Ga3AlB2P6 [Pm], neutral P antisite on the Ga site (PGa) (site 3 of 3), simulation box of 24 atoms by GGA-PBE (remark: doubtful) -> total magnetic moment per cell 0.146 Bohr magnetons, largest on-site spin moment 0.040 Bohr magnetons
Ir2RuTiO8 [Cmm2] by GGA-PBE -> cell length a 6.454 Å, b-axis length 6.494 Å, c-axis length 6.223 Å